r²SCAN+U+rVV10 shifted to the HSE06 gap run on triclinic InFe₂Br₆Cl₂ [P1] finished: refractive index at 589 nm (at 56° from b) = 2.11, refractive index at 589 nm (at 26° from a) = 2.15, refractive index at 589 nm (at 20° from c) = 2.20
r²SCAN shifted to the HSE06 gap run on tetragonal Au₂CaF₈ [P4/mcc] finished: refractive index at 589 nm (across c) = 1.59, refractive index at 589 nm (along c) = 1.68
r²SCAN+U shifted to the HSE06 gap run on Ni2FeTaO6 [R3] finished: refractive index at 589 nm (across c) = 2.30, refractive index at 589 nm (along c) = 2.24
r²SCAN shifted to the HSE06 gap run on orthorhombic AgNa₃H₄ [Pmn2₁] finished: refractive index at 589 nm (along a) = 1.94, refractive index at 589 nm (along b) = 1.95, refractive index at 589 nm (along c) = 1.96